DFT results

AuCu2 (space group I41/amd), (001) slab, 11.5 Å thick film by r2SCAN => work function 4.82 eV
Ti3Nb3Ir2 (space group R32), neutral Nb antisite on the Ir site, pure-element reservoirs, 32-atom supercell by PET-OMat-S (machine-learned potential) => E_form 2.60 eV
copper(III) fluoride (space group C2/m), 2D sheet, number of layers: 1 by PBEsol+SOC => largest on-site spin moment 1.046 μB, magnitude of the largest atomic orbital magnetic moment 0.088 μB
Sr6Zn5Al (space group Cmmm) by WC => calculated bandgap 0.00 eV
CrMoCN (space group P3m1) by MACE-MPA-0 (machine-learned potential) => E_form -0.18 eV atom⁻¹
silicon-III, Ga on a lattice site, 1 in every 64 substituted by r2SCAN+rVV10 (remark: doubtful) => total magnetic moment per cell 0.426 μB, largest on-site spin moment 0.050 μB
L12 Fe3Ge, In-for-Fe substitution, 1 in every 24 substituted by PBEsol => unit-cell parameter a 3.609 Å, mean dopant–neighbour distance over the 12 closest atoms 2.648 Å, ΔV/V (per-atom volumes) 2.103 %
Pd3Te2 (space group Cmcm) by r2SCAN => E_form -0.34 eV atom⁻¹
Ba2LuInSe5 (space group P21) by r2SCAN => unit-cell parameter a 4.255 Å, b lattice parameter 13.41 Å, lattice parameter c 9.704 Å
TaTiNb16 (space group C2/m) by PET-MAD-S 1.6 (machine-learned potential) => shear modulus (VRH average) 11.36 GPa, Hill-averaged Young's modulus 32.95 GPa, highest Γ-point phonon frequency of the simulation cell 186.5 1/cm, ΔE_mix vs. I4/mmm TaNb8 and I4/mmm TiNb8 -1.615 meV/atom, Hill-averaged Poisson ratio 0.450, speed of sound (longitudinal, polycrystalline) 3.793 km s⁻¹
ScAgS2 (space group P3m1) by HSE06 => volume 21.0 Å3/atom
FrPbBi (space group Imm2) by PET-MAD-S 1.6 (machine-learned potential) (remark: doubtful: it relaxed to a cell whose proportions differ from the given one's by over 8%) => shear modulus (VRH average) 5.72 GPa, Hill-averaged Young's modulus 14.82 GPa, Hill-averaged Poisson ratio 0.294, speed of sound (longitudinal, polycrystalline) 1.569 km s⁻¹, speed of sound (shear waves, polycrystal) 0.847 km s⁻¹, Debye temperature from elastic constants 79.52 K
La2Cu2O5 (space group Pbam), W substituting for La, 1 in 8 by optB88-vdW (remark: doubtful: it includes the strain energy of another functional's geometry) => ΔE_sub 3.74 eV
D022 niobium trialuminide by r2SCAN => unit-cell parameter a 3.834 Å, lattice parameter c 8.579 Å [measured: a = 3.844, c = 8.605 Å (D022)]
calcium tungstate (space group C2/c), Ti-for-W substitution, 1 in every 4 substituted by r2SCAN => unit-cell parameter a 7.322 Å, b lattice parameter 11.26 Å, lattice parameter c 5.154 Å, mean dopant–neighbour distance over the 4 closest atoms 1.845 Å, ΔV/V (per-atom volumes) -1.040 %
Cu2SO5 (space group C2/m), P-for-O substitution (site 3 of 4), 1 in every 20 substituted by SevenNet-l3i5 (machine-learned potential) => ΔE_sub 2.21 eV
HfSn2SiO8 (space group Immm), neutral O vacancy (next to 1 Si), 24 atoms per supercell by ωB97X => calculated largest Eg near the Fermi energy 8.264 eV, calculated energy of the lowest unoccupied state relative to the highest occupied state 8.264 eV
Hg2Zn3S5 (space group Imm2), (010) surface, 9.9 Å film by HSE06 => calculated minimum vertical band gap 2.310 eV
pentaniobium trisilicide (space group P63/mcm), Bi-for-Si substitution, doped with 16.7% bismuth by r2SCAN+SOC (remark: doubtful: the average over energy may be far from the value at the Fermi level itself, and can even change the other way) => near-Fermi-level density of states (DOS, window half-width ≈ 0.4 eV) 0.532 states/eV per atom
Ta4MoVC6 (space group C2/m), (110) slab, 8.8 Å thick film by LDA => work function 3.81 eV
γ-trititanium pentoxide, N-for-O substitution (site 1 of 3), 1 in every 20 substituted by r2SCAN => unit-cell parameter a 10.08 Å, b lattice parameter 5.046 Å, lattice parameter c 7.174 Å, mean dopant–neighbour distance over the 4 closest atoms 1.973 Å, ΔV/V (per-atom volumes) 0.023 %
LaPdP (space group P63/mmc), (11-20) slab, 8.5 Å thick film by HSE06 => VBM depth below vacuum 3.34 eV
Ta5Nb (space group R-3m) by PBEsol => volume 18.2 Å3/atom
Cd4S3Se (space group P-4m2), neutral Cd vacancy (next to 2 S and 2 Se), 32 atoms per supercell by LDA (remark: doubtful: the moment doesn't fit the electron count, so bands are partly filled on this k-mesh) => total magnetic moment per cell 0.571 μB, largest on-site spin moment 0.080 μB
VCu2 (space group I4/mmm), (101) slab, 9.8 Å thick film by HISS (remark: doubtful: it includes the strain energy of another functional's geometry) => surface formation energy 2.10 J/m2
CeNiAs (space group P-6m2), Al-for-As substitution, 1 in every 8 substituted by PBEsol+SOC => near-Fermi-level density of states (DOS, window half-width ≈ 0.4 eV) 2.363 states/eV per atom, total magnetic moment per cell 3.093 μB, largest on-site spin moment 0.364 μB, magnitude of the largest atomic orbital magnetic moment 0.225 μB
HfCo3Al2 (space group P-3m1), Ir-for-Co substitution (next to 4 Al and 4 Hf), 1 in every 18 substituted by PBEsol => unit-cell parameter a 4.160 Å, lattice parameter c 10.22 Å, mean dopant–neighbour distance over the 8 closest atoms 2.621 Å, ΔV/V (per-atom volumes) 1.221 %
cubic Laves phase YbIr2, Sc-for-Yb substitution, 1 in every 8 substituted by OFR2 (remark: doubtful: it includes the strain energy of another functional's geometry) => ΔE_sub -0.29 eV
Nb2RhAl3 (space group P63/mmc), (10-10) slab, 13.5 Å thick film by PBEsol+DMFT => largest screened d-shell local moment in the paramagnetic phase 0.142 μB, largest instantaneous d-electron local moment 1.773 μB, QP mass enhancement 1.105
Ga2Al3As3Sb2 (space group Imm2) by PBEsol => volume 25.2 Å3/atom
MgCd5Se2Te4 (space group P3m1), neutral Se vacancy (site 1 of 2), 36 atoms per supercell by PBEsol => calculated largest Eg near the Fermi energy 0.625 eV, calculated energy of the lowest unoccupied state relative to the highest occupied state 0.625 eV
Rb2CdF4 (space group I4/mmm) by LDA+SOC => me* 0.50 m_e